DFT results

We ran PET-OMat-S (machine-learned potential) on a V_Ag× center in Au₂AgTe₄ [C2/c] (28-site supercell, all Δμ = 0 relative to the elemental phases) and found that its formation energy is 0.66 eV.
When Sc₄CSn₂ [I4/mmm] is calculated with r2SCAN+D3(BJ)-ATM, the volume per atom is 20.9 A^3/atom.
When CdHg₄STe₄ [Imm2] is calculated with PET-OMat-S (machine-learned potential), the VRH shear modulus G is 13.47 GPa, the Young's modulus (Voigt–Reuss–Hill average) is 35.89 GPa, the Voigt-Reuss-Hill Poisson ratio ν_VRH is 0.332, the longitudinal acoustic velocity (polycrystalline average) is 2.765 km s⁻¹, the aggregate shear-wave velocity VS is 1.387 km s⁻¹ and the ΘD (elastic) is 142.2 K.
We ran r2SCAN on Au2CuZrTe4 [Fmm2] and found that its lattice constant c is 12.43 Å, its ρ is 7.224 g/cm^3, its average nearest-neighbor distance is 2.638 Å and its average distance between Zr and its 4 nearest neighbours is 2.778 Å.